{"formula": "CoPdAu", "sg": "P4/nmm", "xc": "DFT (r2SCAN)", "unscreened plasma energy of free electrons [eV]": 5.89, "least unscreened plasma energy over polarisations [eV]": 5.63, "plasmonic quality −ε1/ε2 at 633 nm": 0.70, "sunlight absorbed by an opaque piece [%]": 30, "daylight through a 10 nm film [%]": 26, "width of hyperbolic range [eV]": 0.00}